Computed values

tetragonal W8Al3C in P422, #89 by hybrid DFT (HSE06) (remark: doubtful: the cell and its end members may not have kept one structure) => energy of mixing from W2Al and W2C in the I4/mcm structure 66.48 meV/atom
tetragonal W4AlC in I422, #97 by MACE-MPA-0 (machine-learned potential) (remark: doubtful: the cell and its end members may not have kept one structure) => energy of mixing from W2Al and W2C in the I4/mcm structure 218.6 meV/atom